Computed values

- tetragonal Ba5Au2Zn [I4/mcm, tetragonal]: r2SCAN elastic constant (C11) 26.9 GPa, elastic constant (C12) 17.8 GPa, elastic constant (C13) 16.2 GPa, elastic constant (C33) 26.0 GPa, elastic constant (C44) 5.9 GPa, elastic constant (C66) 7.5 GPa
- monoclinic Mg2Ag5In3 [C2/m, monoclinic]: r2SCAN nearest neighbours (Ag–Ag) 2.76 Å, nearest neighbours (Ag–In) 2.76 Å, nearest neighbours (Mg–Ag) 2.90 Å